Calculated properties

Compound  Space group  Functional  Energy of mixing ΔE_mix (reference states: In₅AlNP₅ and Ga₅AlNP₅, both in space group Cm) [meV atom⁻¹]
monoclinic InGa₄AlNP₅  Cm, no. 8  r²SCAN0  -43.93